Q: What does HSE give for MnTl2SiSe4(100) [I-42m] (slab thickness = 11.9 Å) (remark: not the ground state)?
A: The conduction band minimum below the vacuum level is 4.93 eV.

Q: What does PBEsol+DMFT give for the N_O defect (next to 2 Mn and 1 W) in WHfMn2O8 [Cmmm] (1 out of 16) (remark: not the ground state)?
A: The largest persistent d-electron local moment in the paramagnet is 3.772 μB and the max. instantaneous d moment is 3.876 μB.

Task: estimate the r²SCAN result for the (100) surface of SrPtZn [P4/nmm] (6.5 Å film).
Answer: DOS near E_F (about ±0.2 eV) 0.261 states/eV per atom

Task: estimate the HSE result for the Ni_Ge defect in β-Ge3N4 [P63/m] (8.33% Ni doping).
Answer: theoretical gap between the highest occupied and lowest unoccupied levels 0.571 eV, total magnetic moment per cell 4 μB and maximum atom-resolved spin moment 1.940 μB

Task: estimate the r²SCAN result for the (11-20) surface of Sc2TeS [R3m] (7.5 Å film).
Answer: surface energy σ 0.97 J/m^2

Task: estimate the HSE result for GaZnMg4(110) [P4/mmm] (slab thickness = 11.5 Å) (remark: doubtful: it includes the strain energy of another functional's geometry).
Answer: surface energy σ 0.71 J/m^2

Q: What does r²SCAN give for the As_S defect (next to 1 Cd and 3 Mg) in Cd2MgS2Te [P3m1] (1 out of 18) (remark: doubtful)?
A: The energy of substitution is 2.35 eV.

Q: What does WC give for a film, in (110) orientation, of AuPd2Ca3 (approximately 7 Å thick, with Hg on the outermost Au sites) (remark: doubtful)?
A: The DOS near E_F (about ±0.2 eV) is 0.363 states/eV per atom.

Task: estimate the BEEF-vdW result for AgMgCl3(010) [P21/m] (slab thickness = 13.0 Å).
Answer: theoretical energy band gap 3.13 eV

Task: estimate the GGA-PBEsol result for TiTa2O6 [C2/m].
Answer: DOS near E_F (about ±0.4 eV) 0.473 states/eV per atom, spin polarization ratio near the Fermi energy 4.19 % and maximum atom-resolved spin moment 0.370 μB

Task: estimate the PET-MAD-S 1.6 (machine-learned potential) result for ordered Zr0.5Ti0.5N(10-10) [P-3m1] (slab thickness = 9.0 Å).
Answer: surface energy σ 2.69 J/m^2

Q: What does SCAN+rVV10 give for the Mo_La defect (site 1 of 2) in triclinic W2La2O9 (1 out of 4)?
A: The total magnetic moment per cell is 3 μB and the maximum atom-resolved spin moment is 2.395 μB.

Task: estimate the r²SCAN result for the Cl_S defect (site 3 of 5) in a sheet of Zr2Hf2S5Te3 (1 out of 15).
Answer: DOS near E_F (about ±0.4 eV) 0.212 states/eV per atom

Task: estimate the r²SCAN result for a two-dimensional crystal of CoSbS3 [C2/m] (1-layer-thick film).
Answer: conduction band minimum below the vacuum level 5.09 eV

Task: estimate the rVV10 result for Ga2In2Se5Te [Cm].
Answer: ΔH_f -0.42 eV/atom

Q: What does B1WC give for hexagonal Mg3BN3?
A: The theoretical largest spacing between adjacent energy levels near the Fermi level is 2.485 eV and the theoretical gap between the highest occupied and lowest unoccupied levels is 2.485 eV.